First-principles data

CrAu3 (Pm-3m), -2% biaxial strain in the (001) plane / r²SCAN / calculated band gap 0.00 eV
Mn5Si2Al (I4/mmm) / r²SCAN / near-Fermi-level density of states (DOS, window half-width ≈ 0.2 eV) 0.549 states/eV per atom / DOS spin polarization near E$_F$ -68.81 % / largest local magnetic moment (spin contribution) 1.276 μB
CoGdC$_2$ (Cc, monoclinic) / GGA-PBEsol / average distance from the Gd site to its 14 nearest neighbors 2.775 Å
C6H2F4O2 (P21/c), +2% biaxial strain in the (010) plane / PET-MAD-S 1.6+D3(BJ) (machine-learned potential) / ΔE vs. the undeformed cell 0.913 meV/atom / mean in-plane stress σ$_∥$ (positive = tensile) 0.642 GPa
Al$_3$Cu$_2$CoTaScLi (Pm, monoclinic), ε$_{biax}$ = +0.8% in the (001) plane / HSE / mean atomic volume 15.2 Å³ per atom
Pb5Se6 (C2/m) / BLYP (remark: doubtful: it includes the strain energy of another functional's geometry) / E$_{form}$ -0.47 eV per atom
Mo4AuGeC2 (P-6m2) / HSE / calculated band gap 0.00 eV
Au$_2$NaCs$_3$Sb$_2$ (Pm, monoclinic) / GGA-PBEsol / average Cs-site bond length (first coordination sphere) 4.016 Å
Co$_4$FeNi$_5$ (P4/mmm, tetragonal), with the lattice vectors of Mn$_5$FeCo$_4$ / rev-vdW-DF2+SOC / calculated band gap 0.00 eV
CuPdCa$_2$P$_2$ (P-6m2, hexagonal) / r²SCAN / E$_{form}$ -1.06 eV per atom
GeSe$_2$ (Pa-3, cubic) / MS2 / near-Fermi-level density of states (DOS, window half-width ≈ 0.4 eV) 0.301 states/eV per atom
Zn$_6$HgS$_7$ (R3m, rhombohedral) / PET-OMat-S+D3(BJ) (machine-learned potential) / E$_{form}$ -0.76 eV per atom